Calculated properties

crystal; symmetry; case; theory; photodetector bandwidth [GHz]; quantum efficiency under 430 nm illumination [%]; η × f_3dB [GHz]; photocurrent density at saturation [A/cm²]
CsGeCl3; I-43m, No. 217; wavelength: 430, thickness: 500, diameter: 20, bias: 1.2, gap: HSE06, bands: semilocal; a photodiode's simulation (drift-diffusion, with HSE06's gap and AMSET on r2SCAN's bands); 21.22; 98; 20.89; 4084.5
Sr2Bi2O7; Imma, No. 74; wavelength: 430, thickness: 400, diameter: 20, bias: 0.8, gap: HSE06, bands: semilocal; a photodiode's simulation (drift-diffusion, with HSE06's gap and AMSET on r2SCAN's bands); 7.64; 93; 7.12; 2806.1